DFT results

Compound  Symmetry  System  Method  Result  measured
AuCd$_{5}$Li$_{2}$Mg$_{2}$  #166  -  DFT (r2SCAN)  volume 19.1 Å³ per atom  -
PbSiTe$_{3}$  #36  -  HSE06 with spin-orbit coupling  calculated band gap 0.75 eV  -
BHfI$_{2}$Zr  #156  wavelength: 633, thickness: 10  r2SCAN, for the best-conducting or the mean polarisation  energy of the lowest plasmon for the best-conducting or the mean polarisation 0.97 eV; photon energy at which transitions between bands give an ε2 of 1 for the best-conducting or the mean polarisation 0.93 eV  -
Cd$_{5}$I$_{2}$Te$_{4}$  #115  -  hybrid DFT (HSE06)  calculated band gap 1.86 eV  -
ZrIrSb  F-43m  -  DFT (r2SCAN)  electronic permittivity by r2SCAN 14.59  -
Cd$_{2}$GeS$_{4}$  #121  -  r2SCAN+rVV10  bulk modulus 36 GPa  -
F$_{3}$FeNiO  #38  -  r2SCAN+U  density 4.66 g/cm³  -
In$_{2}$STe$_{2}$  #9  -  r2SCAN+rVV10  density 5.21 g/cm³; energy above competing phases 39 meV/atom; cohesive energy 3.17 eV/atom  -
AsCsO$_{2}$  #12  -  r2SCAN+rVV10  field gradient Vzz at As -30.52 10²¹ V/m²; asymmetry η of the gradient at As 0.58; quadrupole resonance frequency of ⁷⁵As 121.1 MHz; quadrupole coupling of ⁷⁵As 229.5 MHz  -
rhombohedral SbI3  R-3  -  r2SCAN+rVV10  density 5.03 g/cm³; energy above competing phases -126 meV/atom; cohesive energy 2.13 eV/atom  density = 4.85 g/cm³ (hexagonal, 297 K), cohesive energy = 1.73 eV per atom (heats of formation)
ClCsF$_{3}$RbSn  #62  -  r2SCAN+rVV10  net magnetic moment 0.00 μB per atom  -
Br$_{2}$Hg  #166  -  hybrid DFT (HSE06)  calculated least direct gap 2.78 eV  Br2Hg (Cmc21): band gap = 3.5 eV (end member of Hg(BrxI1-x)2)